First-principles data

DFT (r2SCAN) predicts that Mg replacing Bi (Mg_Bi) in LaBi2O4I (P4/mmm) (substitution level 1/8) has a cell length a of 3.982 Å, a unit-cell edge length c of 10.11 Å, an average distance from the dopant site to its 4 nearest neighbors of 2.075 Å and a relative change in mean atomic volume of 1.952 %.

DFT (r2SCAN) predicts that Rh replacing Zn (Rh_Zn) in chalcopyrite ZnGeP2 (I-42d) (25% Rh substitution) has a cell length a of 5.490 Å, a unit-cell edge length c of 10.48 Å, an average distance from the dopant site to its 4 nearest neighbors of 2.262 Å and a relative change in mean atomic volume of -0.748 %.